Calculated properties

1. amorphous InGaZnO4 with 6.9 OH per nm², surface Ga atom (bonded to 3 O, and to O of the adsorbate; 1.3 Å below the adsorbate-free surface's top heavy atom) beside intact adsorbed hexafluoroacetylacetone (enol), coverage 0.86 per nm²: HSE06 ΔSCF on r2SCAN+rVV10 geometries (remark: its lab check passed, but had no case like this; one small patch, and a learned potential made the glass; the surface is metastable, as it has a lower form; at best metastable, as a reacted form is lower; a bond of the surface opens) gallium 2p3/2 core-electron binding energy shift (ΔCEBE) from the same level in the substrate 0.90 eV